DFT results

r2SCAN+rVV10 gives a bilayer of α-In2Se3-type In2Te3 (fourfold side up) on α-In2Se3-type In2Te3 (fourfold side down) in AbBcA CaBbC stacking (atomic planes listed from the bottom, A/B/C for anions and a/b/c for cations) (remark: not checked against measurements; a layer's own planes slip at some shifts, so it may keep its form only by symmetry) an energy of this stacking minus that of AbBcA BcAaB stacking of 16.27 meV per unit cell, an interlayer spacing d (between the facing atomic planes) of 3.319 Å, a rigid-layer shear mode frequency of 10.1 cm^-1 and a rigid-layer compressional mode frequency of 18.3 cm^-1.